When tetragonal SnMgO₂ (space group P4mm, no. 99) is calculated with MACE-MPA-0 (machine-learned potential) (remark: doubtful: it includes the strain energy of another functional's geometry), the E_f is -1.89 eV/atom.
When hexagonal InGa₂P₃ (space group P6₃mc, no. 186) is calculated with DFT-r2SCAN, the θ_D from elastic constants is 384.7 K.
We ran DFT-r2SCAN on monoclinic TaCuBr₂F (space group P2/m, no. 10) (in the VCuBr₂F lattice) (remark: doubtful: a control may not isolate what it is meant to, or may not be quite as described) and found that its calculated electronic band gap is 0.00 eV.
When a nanosheet of TiTaS₂Te₂ (in the HfTaS₂Te₂ lattice) is calculated with PBEsol+SOC, the density of states within about 0.2 eV of the Fermi energy is 0.627 states/eV per atom.
When full-Heusler Li₂NaSb is calculated with SCAN, the average volume per atom is 19.6 Å^3/atom.
We ran MACE-MPA-0 (machine-learned potential) on rhombohedral Cu₂InAlO₄ (space group R3̄m, no. 166) (remark: without LO-TO splitting) and found that its maximum zone-center phonon frequency (no LO-TO splitting) is 709 cm⁻¹.
We ran PBE+U on orthorhombic Gd₂AuSi₃ (space group Fmmm, no. 69) and found that its average volume per atom is 20.4 Å^3/atom.
When rhombohedral Hf₂Zr₂CN₂ (space group R3m, no. 160) is calculated with SevenNet-l3i5 (machine-learned potential), the VRH shear modulus G is 87.55 GPa, the Hill-averaged Young's modulus is 229.9 GPa, the c11 is 349.8 GPa, the c12 is 147.4 GPa, the c13 is 131.3 GPa and the c33 is 328.9 GPa.
We ran r²SCAN+D3(BJ) on orthorhombic dibarium silicate (under 1.5 GPa) and found that its calculated electronic band gap is 5.48 eV.
When cubic IrPb (space group Pm3̄m, no. 221) is calculated with DFT-PBEsol, the density of states within about 0.2 eV of the Fermi energy is 1.337 states/eV per atom, the mean Fermi speed is 3.592 10⁵ m/s and the relative energy E_rel (reference: P6/mmm structure) is 294.4 meV/atom.
When tetragonal BaCaZr₂O₆ (space group P4/mmm, no. 123) is calculated with PBE0, the calculated electronic band gap is 5.49 eV.
We ran DFT-r2SCAN on A15 V3Si (space group Pm-3n) and found that its lowest optical phonon frequency at Γ (imaginary shown as negative) is 75.71 cm⁻¹.